Q: What does HSE03 give for a (100)-oriented surface of Mn3B4 (space group Immm, no. 71) (d_slab = 4.4 Å) (remark: doubtful: it includes the strain energy of another functional's geometry)?
A: The surface formation energy is 2.6 J m-2.

Q: What does PBEsol give for a (001)-oriented surface of CrAsSe (space group P2_13, no. 198) (d_slab = 12.1 Å)?
A: The surface formation energy is 0.9 J m-2.